r2SCAN+rVV10 predicts that Hf<sub>0.5</sub>Zr<sub>0.5</sub>O<sub>2</sub>:Er (Pca2₁, 6.25% cation-site substitution, 1.56% of O sites vacant for charge balance) ((111) film at 0% biaxial strain, one quasi-random Hf15Zr15Er2O63 cell) has an O effective coordination number of 3.4 and an average bond length of O of 2.140 Å.

r2SCAN+rVV10 gives orthorhombic antipolar Hf<sub>0.5</sub>Zr<sub>0.5</sub>O<sub>2</sub> (space group No. 61, Pbca) containing magnesium on 3.12% of its cation sites and charge-balancing oxygen vacancies on 1.56% of its O sites (clamped to the polar phase's (111) plane at +1% biaxial strain, in its own lowest orientation, one quasi-random Zr16Hf15MgO63 cell) an O effective coordination number of 3.4 and an average bond length of O of 2.146 Å.

r2SCAN+rVV10 predicts that monoclinic Hf<sub>0.5</sub>Zr<sub>0.5</sub>O<sub>2</sub>, space group P21/c, doped with beryllium (3.12% of cation sites) and containing 1.56% compensating oxygen vacancies (stress-free, one quasi-random Zr16Hf15BeO63 cell) has an O effective coordination number of 3.3 and an average bond length of O of 2.103 Å.

r2SCAN+rVV10 predicts that Hf<sub>0.5</sub>Zr<sub>0.5</sub>O<sub>2</sub>:La (Pca2₁, 6.25% cation-site substitution, 1.56% of O sites vacant for charge balance) ((001) film at -3% biaxial strain, one quasi-random Hf15Zr15La2O63 cell) has an O effective coordination number of 3.3 and an average bond length of O of 2.117 Å.

r2SCAN+rVV10 predicts that the polar Pca2₁ phase of HfO<sub>2</sub> with 3.12 cat.% Lu and 3.12 cat.% Ta (stress-free, one quasi-random Hf30LuTaO64 cell) has an O effective coordination number of 3.4 and an average bond length of O of 2.129 Å.

r2SCAN+rVV10 predicts that tetragonal (P42/nmc) Hf0.5Zr0.5O2 with Ce on 6.25% of the cation sites (clamped to the polar phase's (111) plane at 0% biaxial strain, in its own lowest orientation, one quasi-random Hf15Zr15Ce2O64 cell) has an O effective coordination number of 3.3 and an average bond length of O of 2.157 Å.

r2SCAN+rVV10 predicts that Si-doped polar orthorhombic Hf<sub>0.5</sub>Zr<sub>0.5</sub>O<sub>2</sub> (Pca2₁) with Si on 6.25% of cation sites ((111) film at 0% biaxial strain, one quasi-random Hf15Zr15Si2O64 cell) has an O effective coordination number of 3.1 and an average bond length of O of 2.078 Å.

r2SCAN+rVV10 gives monoclinic (P21/c) ZrO2 with Ga on 6.25% of the cation sites and Nb on 6.25% of the cation sites (stress-free, one quasi-random Zr28Ga2Nb2O64 cell) an O effective coordination number of 3.3 and an average bond length of O of 2.122 Å.